First-principles data

At the optB86b-vdW level, PtRuCaSi2 (space group #119) shows a near-Fermi-level density of states (DOS, window half-width ≈ 0.4 eV) of 0.351 states/eV per atom.

According to HSEsol, the (010) surface of V3Se4 (space group C2/m) (8.3 Å film) (remark: not the ground state) has a magnetic moment of 0.84 μB/atom.

At the r²SCAN+rVV10 level, the (110) surface of Rb3CrH6 (space group Fm-3m) (12.3 Å film) (remark: doubtful: it includes the strain energy of another functional's geometry) shows a γ_surf of 0.42 J m-2.

At the TASK level, a nanosheet of TcCl3 (technetium trichloride) (space group #12) (1-layer) shows a near-Fermi-level density of states (DOS, window half-width ≈ 0.2 eV) of 0.786 states/eV per atom.

According to r²SCAN, a neutral O vacancy (3-fold site) in TiCu3O4 (space group P2/m) (32-atom cell) has a total spin moment per cell of 2.008 μ_B and a largest on-site spin moment of 0.634 μ_B.

At the HSEsol+SOC level, the (110) surface of RuPdAs (space group F-43m) (10.1 Å film) shows a work function Φ of 4.84 eV.

At the r²SCAN+SOC level, V_Ga^0 in GaAg2GeTe4 (space group #82) (calculated in a cell of 32 atoms) shows a near-Fermi-level density of states (DOS, window half-width ≈ 0.4 eV) of 0.273 states/eV per atom.

According to PBEsol, Se_Ag^0 (site 3 of 3) in SnAg5Se6 (space group #12) (calculated in a cell of 36 atoms) has a near-Fermi-level density of states (DOS, window half-width ≈ 0.4 eV) of 0.408 states/eV per atom.

According to PBEsol, Ag substituting for Mo in A15 Mo3Al (space group Pm-3n) (1 in 24) has a near-Fermi-level density of states (DOS, window half-width ≈ 0.4 eV) of 0.535 states/eV per atom.

At the PBEsol level, SnNiPdTi (110) (space group #216) (slab thickness = 4.4 Å) shows a γ_surf of 1.43 J m-2.

At the OFR2 level, W substituting for Pt in PtTe (space group R-3m) (1 in 14) shows a near-Fermi-level density of states (DOS, window half-width ≈ 0.4 eV) of 0.463 states/eV per atom.

At the sX-LDA level, Li2TeS3 (001) (space group #14) (slab thickness = 3.8 Å) shows an ionization energy of 6.40 eV.

At the HSE06 level, Ge_Si^0 (site 2 of 2) in SnSiGe2 (space group #26) (32-atom cell, μi = μi(pure element)) (remark: doubtful: it includes the strain energy of another functional's geometry) shows a formation energy of -0.12 eV.

According to r²SCAN, Fe2Si3Ge5As3P5 (space group P1) has a direction-averaged hole mass mh (harmonic mean) of 2.018 m0, a median optical transition energy of 3.720 eV and an E_mix (ref. Fe2Si8As3P5 and Fe2Ge8As3P5, both P1) of 13.60 meV per atom.

According to r²SCAN, Mo substituting for Hf in Hf2NiAl3 (space group P63/mmc) (1 in 12) has a near-Fermi-level density of states (DOS, window half-width ≈ 0.4 eV) of 0.718 states/eV per atom.

According to LDA, a nanosheet of Ge2PtSe2Te2 has an electron affinity (EA) of 5.03 eV.